Rh(CH₂CHCH₂)* dissociation to Rh(CH₂CHCH)* + H* at the (100) surface of rhodium; harmonic transition-state theory on RPBE//rev-vdW-DF2; log10 of the forward rate constant in s⁻¹ (200 °C): 9.8; log10 of the forward rate constant in s⁻¹ (300 °C): 10.3; log10 of the forward rate constant in s⁻¹ (400 °C): 10.7; log10 of the backward rate constant in s⁻¹ (300 °C, per site at unit coverages): 8.9
the reaction CHCHC* → CHC* + CH* on Ir(100); harmonic transition-state theory on r²SCAN+rVV10//rev-vdW-DF2 (remark: the same calculation in rev-vdW-DF2 missed its lab check on barriers); log10 of the forward rate constant in s⁻¹ (200 °C): 3.4; log10 of the forward rate constant in s⁻¹ (300 °C): 5.1; log10 of the forward rate constant in s⁻¹ (400 °C): 6.3; log10 of the backward rate constant in s⁻¹ (300 °C, per site at unit coverages): -3.9
the reaction HCOOH* → COOH* + H* on Ru(10-15) precovered with 5.9 C2H5 per nm², 1.35 nm² cell; harmonic transition-state theory on RPBE//rev-vdW-DF2 (remark: the layer rearranges into a higher form than its reference, and a lower one may exist; the layer has a lower arrangement that the search missed; the search may have missed a lower arrangement of the layer; the reactant is unbound in this method, so this means little); log10 of the forward rate constant in s⁻¹ (200 °C): 3.1; log10 of the forward rate constant in s⁻¹ (300 °C): 4.7; log10 of the forward rate constant in s⁻¹ (400 °C): 5.9
H₂(ad) → 2 H(ad) on Mo(110) (EtCp precoverage: 2.3 nm⁻²), 1.75 nm² cell; harmonic transition-state theory on RPBE//rev-vdW-DF2 (remark: an adsorbed state may be short-lived; it may split as it lands; the saddle has no imaginary mode on a rigid slab; the saddle is mainly another motion than the bond's breaking; the reactant is unbound in this method, so this means little); log10 of the forward rate constant in s⁻¹ (200 °C): 12.7; log10 of the forward rate constant in s⁻¹ (300 °C): 12.7; log10 of the forward rate constant in s⁻¹ (400 °C): 12.7